Computed values

With r2SCAN ΔSCF on r2SCAN+rVV10 geometries, we obtain for a Cl atom (in ClHSi; bonded to Si) of the adsorbed product of the step N-SiH2Cl* + H → N-SiHCl* + H2 (earlier: SiH2Cl2 binds at N-H and loses Cl as HCl) on β-Si3N4(0001) with 6.0 NH2 and 6.0 NH per nm² (coverage 0.67 per nm²) (remark: not checked against measurements; the product may have lower forms) a ΔE_B(Cl 2p3/2) relative to Si-bonded Cl in SiH2Cl2 gas of -2.58 eV, an initial-state Cl 2p3/2 chemical shift referenced to Si-bonded Cl in the free SiH2Cl2 molecule of -1.24 eV and a core-hole screening part of the Cl 2p3/2 CLS relative to Cl bonded to Si in an isolated SiH2Cl2 molecule of -1.34 eV. Calculations on [Al(NMe2)3]2 adsorbed on bare Cu(111) (molecular adsorption, coverage 0.67 nm⁻²) with vdW-DF2 (remark: the same calculation in r2SCAN+rVV10 missed its lab check) yield an adsorption energy, defined as E(adsorbate/surface) − E(surface) − E(free adsorbate) of -0.80 eV. With HSE, we obtain for a bismuth-vacancy complex in silicon-I (total magnetic moment 2 μB for q = +1 and 1 μB for q = 0) (remark: the spin is unsure; may be a broken-symmetry spin state; such barriers missed their lab check, and real ones can be far lower) a Marcus-theory energy barrier to hole capture, initial charge 0 of 0.03 eV. With PBEsol ΔSCF on HSE06 geometries, we obtain for a Ga atom (bonded to 1 H at 1.78 Å and 4 N at 1.98 to 2.02 Å; bonded to the added H; 4.0 Å into the GaN from the interface at the N face (000-1) of GaN) at interstitial H (charge -1; 4.6 Å into the GaN from the interface at the N face (000-1) of GaN) in a stack of SiO2/GaN (polar faces) (remark: atoms' shifts narrowly missed their lab check; one small model of the interface) a Ga 2p binding energy minus its average over interior sites of the GaN without the defect of -0.60 eV, a Ga 2p initial-state shift with respect to the average binding energy in the interior of the GaN without the defect of -0.59 eV and a final-state contribution to the Ga 2p binding-energy shift relative to the mean line inside defect-free GaN of -0.01 eV. Calculations on La-substituted m-phase Hf0.5Zr0.5O2 (P21/c) with a La cation fraction of 6.25% and a compensating O-vacancy fraction of 1.56% (stress-free, Hf15Zr15La2O63 SQS supercell, one configuration) with LDA (remark: not checked against measurements) yield an E − E_Pca2_1 of -16.0 meV per formula unit. Calculations on the gas-phase reaction MoOF4 + Si(NH2)4 → Mo(OSi(NH2)3)(NH2)F4 (second reactant: a molecular model of an amino group; surface modeled: silicon nitride) with PW6B95-D3(BJ)//ωB97X-D3(BJ) (ωB97X-V for some structures) (remark: not checked against measurements; part of the path wasn't followed, so the barrier may be higher) yield an enthalpy barrier at 298 K with respect to the free reactants on the singlet potential energy surface of 56.2 kJ/mol. With optB88-vdW//r2SCAN+rVV10, we obtain for an inhibitor layer of 1-octanethiol (bound by OctSH → C8H17S* + ½ H2) on bare TiN(100) surface (1.78 nm² periodic slab model) (remark: r2SCAN+rVV10 missed its lab check on layers' densities and losses; the layer may not be full) a saturation uptake per unit area, until sites run out or further molecules gain over 1.0 eV less than the first of 5.6 molecules per nm². With r²SCAN, we obtain for the nitrogen interstitial in cubic aluminum arsenide (lowest-energy structure on the migration pathway) (remark: not checked against measurements) a trace of the relaxation volume tensor for q = -1, E_F at the VBM of 9.4 Å^3 and an Ω_rel for q = -1 with E_F at the conduction-band minimum of 12.6 Å^3. Calculations on CH3CH(CH3)OH* → CH3CH(CH3)O* + H* on Mo(110) with optB88-vdW//rev-vdW-DF2 (remark: not checked against measurements) yield a ΔE_r (each adsorbed species calculated separately) of -1.60 eV. With r2SCAN+rVV10, we obtain for the reaction [C2H3O2]* + Mo(CO)6 → [C2H3O2]Mo(CO)5* + CO at a full inhibitor layer of acetic acid (bound by AcOH + OH* → C2H3O2* + H2O; 3.4 per nm²) on amorphous SiO2 with 4.1 OH/nm² (1.45 nm² periodic slab model) (remark: not checked against measurements; from a constrained structure, not a true saddle; one patch of a glass that a learned potential made; the slab has a lower form) an apparent barrier (transition state vs. separated reactants) of 0.69 eV and a surface reaction barrier starting from the adsorbed state of 1.39 eV. With HSE06 on r2SCAN geometries, we obtain for a Ga atom (bonded to 5 O; 3.68 Å from the defect) at an O vacancy (charge 0; the missing O was bonded to 4 Ga; nearest metals Ga at 1.4 Å, Ga at 2.0 Å, Ga at 2.1 Å, Ga at 2.2 Å and Ga at 3.4 Å) in a-Ga2O3 (remark: such values missed their lab check; a learned potential made the glass) a ⁷¹Ga quadrupolar coupling constant C_Q of -13.4 MHz. Calculations on a shorted capacitor of polar (Pca21) Hf0.5Zr0.5O2 (001) between Mo(110) electrodes (8 cation planes thick, ordered alloy, bcc Mo strained to fit the film, abrupt single-domain model, polarization counted from cubic fluorite, polarized from bottom to top, with one O vacancy between cation planes 6 and 7 from the bottom, on a site that is fourfold in the bulk, one per 79 Å², neutral cell, planes counted from the interface that the polarization points away from) with r2SCAN+rVV10 (remark: not checked against measurements) yield a LDOS at E_F (cation plane 1) of 0.098 per eV per cation, a LDOS at E_F (cation plane 2) of 0.0059 per eV per cation, a LDOS at E_F (cation plane 3) of 0.00033 per eV per cation, a LDOS at E_F (cation plane 4) of 3e-05 per eV per cation, a LDOS at E_F (cation plane 5) of 6.2e-05 per eV per cation and a LDOS at E_F (cation plane 6) of 0.00089 per eV per cation. With r2SCAN + SOC + Boltzmann transport with a constant mean free path, we obtain for o-zirconium ruthenium phosphide (r2SCAN-relaxed structure, b < a < c) (remark: not checked against measurements) a transverse ordinary magnetoresistance Δρ/ρ_0 (three-axis mean, B × mean free path = 100 T·nm) of 1.5 %, a transverse ordinary magnetoresistance Δρ/ρ_0 (three-axis mean, B × mean free path = 1000 T·nm) of 42 %, a relative resistivity change from orbital motion in a longitudinal magnetic field, averaged over three axes at Bℓ = 100 T nm of 0.49 % and a relative resistivity change from orbital motion in a longitudinal magnetic field, averaged over three axes at Bℓ = 1000 T nm of 14 %. Calculations on gaseous Al(CH3CH2CH2CH2)(CH3)2 (N2 bath gas at 100 Pa, reactant at 10 Pa) with unimolecular rate theory on PBE0-D3(BJ) (remark: the same calculation in ωB97M-V missed its lab check on main-group rates) yield a log₁₀ of the overall single-step unimolecular decomposition rate (s⁻¹) at 100 °C of -3.3, a log₁₀ of the overall single-step unimolecular decomposition rate (s⁻¹) at 200 °C of 0.2, a log₁₀ of the overall single-step unimolecular decomposition rate (s⁻¹) at 300 °C of 2.5, a log₁₀ of the overall single-step unimolecular decomposition rate (s⁻¹) at 400 °C of 4.1 and an onset temperature of one-step unimolecular decomposition, criterion k_tot = 0.01 s⁻¹ of 130 °C. Calculations on a vacant niobium site in hexagonal NbSi2 (niobium disilicide) (space group No. 180) with PBEsol + dilute-defect thermodynamics (remark: not checked against measurements) yield an effective defect formation energy in the stoichiometric compound at low temperature of 2.48 eV. Calculations on the reaction C2H5* → H* + C2H4(g) (β-hydride elimination; the group's β H atom goes to a surface Ge atom that is two bonds from its site) at the two atoms of one dimer (Ge-C2H5 and Ge-H) on otherwise clean Si(001)-2×1, with its top layer of Ge (2.36 nm² cell) with RPBE//r2SCAN+rVV10 (remark: not checked against measurements; a state with two lone dangling bonds may have a lower, spin-polarized form; its electronic state is in doubt) yield an energy change of reaction, final state = separated products of 1.55 eV and a desorption energy of the gaseous product of 0.20 eV. With LAK on r2SCAN geometries, we obtain for an O atom (bonded to 4 In; 3.82 Å from the defect) at an O vacancy holding one H (charge +1; as H on metal; the missing O was bonded to 3 In; nearest metals In at 1.9 Å, In at 2.2 Å, In at 2.8 Å, In at 3.3 Å and In at 3.6 Å) in amorphous 10:1:1 indium-gallium-zinc oxide (remark: such values missed their lab check; a learned potential made the glass) a ¹⁷O C_Q of 4.34 MHz. Calculations on the reaction Ru(EtCp)2* → Ru(EtCp)* + (EtCp)* on Ru(0001) precovered with 10.1 H per nm² (periodic surface cell of 1.59 square nanometres) with optB88-vdW//rev-vdW-DF2 (remark: the same calculation in rev-vdW-DF2 missed its lab check on clean surfaces' barriers; the search may have missed a lower arrangement of the layer; any barrier to entering the layer is left out; DFT didn't follow the whole path) yield a transition-state energy referenced to the vapor-phase reactant of 0.25 eV. Calculations on an O atom (bonded to 1 In and 3 Zn at 1.94 to 2.25 Å) in amorphous 1:1:2 indium-gallium-zinc oxide (defect-free, melt-quenched sample 3) with r²SCAN (remark: such values missed their lab check; a learned potential made the glass) yield a ¹⁷O C_Q of -1.48 MHz and an asymmetry parameter η of the electric field gradient tensor of 0.32. Calculations on gaseous Ge(NMe2)4 (name: tetrakis(dimethylamino)germane) with ωB97X-D3(BJ) yield a q_Hirshfeld(Ge) of 0.54 e and a net Hirshfeld charge of each dimethylamido group of -0.13 e. With r²SCAN, we obtain for Zn/Ta co-substituted wurtzite AlN with cation-site fractions of 16.7% Zn and 8.33% Ta (stress-free, Al36Zn8Ta4N48 SQS supercell, one configuration) a longitudinal acoustic velocity along c (open circuit) of 8.71 km s⁻¹. With HSE06 on r2SCAN geometries, we obtain for ZnO (P63mc) with Ge on 2.78% of the Zn sites (1.2×10²¹ cm⁻³) (periodic array of neutral dopants, at the undoped r2SCAN lattice, no spin-orbit coupling) (remark: not checked against measurements) a doped-to-undoped band velocity ratio at the Fermi surface, corrected for supercell band folding of 1.04, a Bloch character of the unfolded band at the Fermi energy of 91 %, a Ge contribution to the band at the Fermi level of 3.8 % and a projection of the pristine host band onto the atom the dopant replaces, at the Fermi surface of 1.2 %. Calculations on titanium-doped Hf0.5Zr0.5O2, monoclinic P21/c polymorph, 6.25% cation-site doping (lattice-matched to the polar phase's (111) plane under +3% biaxial strain, own minimum-energy orientation, cation disorder from a single Hf15Zr15Ti2O64 SQS) with r2SCAN+rVV10 (remark: not checked against measurements) yield a shortest axis of the pseudocubic unit cell of 4.961 Å, an intermediate-length cell edge in the pseudocubic setting of 5.133 Å and a longest pseudocubic lattice parameter of 5.320 Å. With HSE, we obtain for Ta3B2 (space group P4/mbm) (r2SCAN structure) a G/A (ballistic) across (001) of 0.598 ×10¹⁵ S/m², a G/A (ballistic) across (100) of 0.439 ×10¹⁵ S/m², a G/A (ballistic) across (110) of 0.431 ×10¹⁵ S/m², a G/A (ballistic) across (101) of 0.549 ×10¹⁵ S/m² and a G/A (ballistic) across (111) of 0.519 ×10¹⁵ S/m².